Relaxed structures from a DFT study of a free-standing 1.78 nm thick (0001) film of Re (P63/mmc); 8 atomic layers

They can include metastable forms, forms that only their symmetry keeps from distorting, and reference structures, such as a clean host or a free molecule. Many lattices were held, and may come from another functional.

A film (8 Re atoms), relaxed in PBEsol:
8
Lattice="2.7583 0 0 1.3791 2.3887 0 0 0 30.6" pbc="T T F"
Re 2.758 1.592 7.623
Re 1.379 0.796 9.702
Re 2.758 1.592 12.004
Re 1.379 0.796 14.152
Re 2.758 1.592 16.448
Re 1.379 0.796 18.596
Re 2.758 1.592 20.898
Re 1.379 0.796 22.977

A film (8 Re atoms), relaxed in r2SCAN:
8
Lattice="2.7583 0 0 1.3791 2.3887 0 0 0 30.6" pbc="T T F"
Re 2.758 1.592 7.582
Re 1.379 0.796 9.663
Re 2.758 1.592 11.989
Re 1.379 0.796 14.141
Re 2.758 1.592 16.459
Re 1.379 0.796 18.611
Re 2.758 1.592 20.937
Re 1.379 0.796 23.018
